[r2SCAN meta-GGA] Mg3MnTe4 (magnesium manganese telluride) (P-4m2, tetragonal): cell volume per atom = 33 Å³ per atom
[r²SCAN+rVV10] RbGaSe2 (rubidium gallium selenide) (C2/c, monoclinic): elongation of the Wulff polyhedron = 2.61, flatness of the Wulff construction = 1, area fraction of the dominant facet family in the Wulff shape = 44 %, weighted surface energy γ̄ (Wulff shape) = 0.25 J/m^2, formation energy E_f of 5 nm NPs = -1.035 eV per atom, Wulff crystal sphericity = 0.829
[r2SCAN meta-GGA] Sm-Pt-Al compound SmPt4Al6 (P-6m2, hexagonal) (remark: 4f levels left out): calculated VBM–CBM gap = 0.0 eV
[r²SCAN+rVV10] In7WSe20 (indium tungsten selenide) (P1, triclinic), (100) slab: γ_surf = 0.2 J/m^2
[RPBE] Ti-Mn-Cu compound Ti8MnCu3 (P4/mmm, tetragonal), (001) slab: hydrogen adsorption energy calculated with the RPBE functional = -0.70 eV
[the study of adsorption in HSE06+D4 (starting from r²SCAN's structures)] Zr4Zn2S (zirconium zinc sulfide) (Fd-3m, cubic), (111) slab: adsorption energy of hydrogen from HSE06 with the D4 dispersion correction = -1.35 eV, adsorption energy of nitrogen from HSE06 with the D4 dispersion correction = -2.93 eV, E_ads(H) − E_ads(N) (HSE06+D4) = 1.59 eV
[r²SCAN+rVV10] Mg2Ga2Te2S3 (P-3m1): cell volume per atom = 24 Å³ per atom
[r2SCAN meta-GGA] orthorhombic barium disilicide: elongation of the Wulff polyhedron = 1.015, flatness of the Wulff construction = 1.02, area fraction of the dominant facet family in the Wulff shape = 26 %, weighted surface energy γ̄ (Wulff shape) = 0.52 J/m^2, formation energy E_f of 5 nm NPs = -0.335 eV per atom, Wulff crystal sphericity = 0.95
[r²SCAN+rVV10] anti-Th3P4-type Bi3Gd4 (411) surface: γ_surf = 1.0 J/m^2
[r2SCAN meta-GGA] HoMn6Ge6 (holmium manganese germanide) (P6/mmm, hexagonal), (10-11) slab: γ_surf = 1.4 J/m^2
[r2SCAN meta-GGA] Sc5Te4 (scandium telluride) (I4/m, tetragonal) (remark: the magnetic order is undecided): site magnetic moment (max.) = 0.63 μ_B, magnetisation μ0M = 0.20 T, Fermi-level spin polarization magnitude = 31 %, energy of the lowest non-ferromagnetic order relative to the ferromagnetic state = 2 meV per magnetic atom
[r²SCAN+rVV10] Bi4SnTe7 (bismuth tin telluride) (P-3m1, trigonal), (10-11) slab: γ_surf = 0.5 J/m^2
[r2SCAN meta-GGA] Ni-Mn-Ga compound Ni2MnGa (I4/mmm, tetragonal), (213) slab: workfunction = 4.4 eV
[r2SCAN meta-GGA] Mn3Co8Si5 (manganese cobalt silicide) (Pm-3m, cubic), (110) slab (remark: on the MnCo2Si side of (110), next to Co, Mn and Si): r2SCAN activation energy for dissociation of adsorbed N2 = 2.11 eV, ΔE‡_diss from N2(g) (r²SCAN) = 1.26 eV, EFS(N2 dissociation, adjacent fragments, r²SCAN) = -0.86 eV, r2SCAN TS energy for N2 dissociation relative to the gas-phase molecule and clean surface = 1.261 eV
[r2SCAN meta-GGA] NbRhSi (Pnma): net magnetization = 0.0 μ_B/atom
[r2SCAN meta-GGA] IrO3 (R-3c): cell volume per atom = 11 Å³ per atom